Computed values

TPSS predicts that the point defect Ge_As (site 4 of 4) in trigonal Ga7AlP4As4 (P3m1) (1-in-12 replacement) (remark: doubtful: it includes the strain energy of another functional's geometry) has a substitution energy of 1.19 eV.
r²SCAN gives the (1 0 0) face of tetragonal Zr2ZnAl (I4/mmm) (10.7 Å slab) a mean nearest-neighbour (NN) spacing of 2.907 angstrom, a separation of the film's two opposite outermost atomic planes of 8.718 angstrom and a shortest interatomic distance d_min of 2.865 angstrom.
HSE06 predicts that the (1 0 0) face of orthorhombic BeZn2SSe2 (Imm2) (5.7 Å slab) has a mean nearest-neighbour (NN) spacing of 2.248 angstrom, a separation of the film's two opposite outermost atomic planes of 4.292 angstrom and a shortest interatomic distance d_min of 2.047 angstrom.
r²SCAN gives the point defect Fe_Ni in tetragonal Y2IrNi (P4/mmm) (1-in-8 replacement) (remark: doubtful) a total magnetic moment per cell of 2.506 μ_B.
HSE06 gives the point defect Vac_Al⁰ in orthorhombic InAlPAs (I212121) (supercell size: 32 atoms) a calculated largest eigenvalue gap in the neighborhood of the Fermi level of 1.480 eV and a calculated energy separation between the highest filled and lowest empty states of 0.000 eV.
LAK gives the point defect Ta_Sc in orthorhombic Mg2ScPd (Cmcm) (1-in-6 replacement) a density of electronic states g(E) within roughly 0.4 eV on either side of the Fermi level of 0.605 states/eV per atom.
HSE06 gives triclinic Ag4AlGa3Te8 (P1) a ΔE_mix vs. P21/c AgGaTe2 and P21/c AgAlTe2 of 0.508 meV/atom.
r²SCAN gives the (0 1 0) face of monoclinic Cs4RhO4 (C2/m) (9.9 Å slab) a net magnetic moment μ of 0.33 Bohr magnetons per atom.